Computed values

| Formula | Space group | Case | Theory | Remark | Result |
|---|---|---|---|---|---|
| AgAlSe2 | R-3m | (10-10) face, film thickness 4.3 Å | r2SCAN | doubtful | work function 5.37 eV |
| HfNbV2O8 | Cm | Sc_{V} (6-fold site), 1-in-6 replacement | HSE06 | - | net spin moment of the cell 7 μB; largest spin moment on one atom 1.413 μB |
| Sc3Zn4Si2 | P-62m | (10-10) face, film thickness 5.6 Å | r2SCAN | - | surface energy 1.67 J/m2 |
| K2NaCrF6 | Fm-3m | Sn substituting for Cr, 1 in 4 | DSH | - | computed widest gap near the Fermi level 5.861 eV; computed gap between filled and empty levels 4.054 eV; net spin moment of the cell 10 μB; largest spin moment on one atom 2.644 μB |
| K3CrO8 | I-42m | Ba_{K} (12-fold site), 1-in-6 replacement | r2SCAN+rVV10 | - | net spin moment of the cell 3 μB; largest spin moment on one atom 1.512 μB |
| LiO | Pnma | (110) face, film thickness 7.9 Å | r2SCAN | - | electron affinity 2.11 eV |
| InMnF3 | C2/m | (100) face, film thickness 10.8 Å | PBEsol+DMFT | not the ground state | largest lasting moment of a d shell in the paramagnet 4.916 μB; largest instantaneous moment of a d shell 4.925 μB |
| RhCo5Pt2 | I4/mmm | Pt_{Co} (q = 0) (next to 8 Co and 4 Pt), pure-element reservoirs, 32-atom supercell | PBEsol | - | formation energy -0.16 eV |
| CaY2Au2CuIn3 | Amm2 | (110) face, film thickness 3.6 Å | r2SCAN | - | density of states within about 0.2 eV of the Fermi level 0.723 states/eV per atom |
| BeCdZnTe3 | P3m1 | (11-20) face, film thickness 8.5 Å | HSE06 | - | electron affinity 3.10 eV |
| Cs2ScCoBr6 | P-3m1 | (10-10) face, film thickness 13.1 Å | LDA | - | magnetic moment 0.20 μB/atom |
| Y2CuAl3 | P63/mmc | (10-10) surface, 14.3 Å film | HSE06 | - | density of states within about 0.2 eV of the Fermi level 0.529 states/eV per atom |
| LiZrCuAu3 | R3m | - | r2SCAN | - | density 11.96 g/cm³; mean distance to the nearest neighbour 2.701 Å; lattice constant a 5.443 Å; lattice constant c 12.21 Å; mean distance from Cu to its 6 nearest neighbours 2.572 Å; mean distance from Au to its 6 nearest neighbours 2.672 Å |
| LiNbO3-type MgTiO3 | R3c | V substituting for Ti, 1 in 8 | PBEsol | - | net spin moment of the cell 1 μB; largest spin moment on one atom 0.874 μB |
| ferroelectric orthorhombic ZrO2 | - | Re_{Zr}, 1-in-8 replacement | vdW-DF-cx | doubtful: differences from other cells or methods may come from unequal k-meshes, smearings or other settings | largest spin moment on one atom 2.140 μB |
| Tl2HgSe2 | Pbam | - | HISS | - | computed band gap 1.18 eV |